m-ZrO$_{2}$, Zr-site Ir, charge 0, spin 1/2, about C1 symmetry, nucleus: O with 1 Ir at 1.94 Å and 2 Zr at 2.07 to 2.19 Å, 1.94 Å from the atom with the most spin by r²SCAN on HSE06 geometries (remark: in a test radical the isotropic part was over 25% off the all-electron value) => Fermi contact hyperfine coupling a$_{iso}$ of ¹⁷O -14.8 MHz, A$_{dip}$(¹⁷O) (A∥ = A$_{iso}$ + 2A_dip) -15.6 MHz
the gas-phase insertion SiH3N(CH3)2 + SiHCl → CH3N(CH3)SiH2SiH2Cl by ωB97M-V//ωB97X-D3(BJ) => enthalpy of reaction at 298 K -174.0 kJ/mol, Gibbs free energy of reaction at 100 °C and 1 bar -112.3 kJ/mol, Gibbs free energy of reaction at 200 °C and 1 bar -94.9 kJ/mol, Gibbs free energy of reaction at 300 °C and 1 bar -77.6 kJ/mol, Gibbs free energy of reaction at 400 °C and 1 bar -60.3 kJ/mol